Computed values

Compound  Symmetry  Case  Method  Remark  E_form [eV]
Ag3Ca3P2As  P31m  neutral Ag vacancy (V_Ag), 27-atom supercell, elemental reference states  PBEsol+D3(BJ)  doubtful: it includes the strain energy of another functional's geometry  1.09
ordered GaTe0.5Se0.25S0.25  P3m1  neutral S vacancy (V_S), 32-atom supercell, elemental reference states  PBEsol+D3(BJ)  doubtful: it includes the strain energy of another functional's geometry  3.69
L12 Pd3Lu  -  neutral antisite Pd on the Lu sublattice (Pd_Lu), palladium-rich, 32 atoms/cell  DFT-PBE  doubtful: it includes the strain energy of another functional's geometry  0.22
SiO2  Pna2_1  neutral O vacancy (V_O) (site 2 of 2), silicon-rich, 24 atoms/cell  DFT-PBE  -  0.92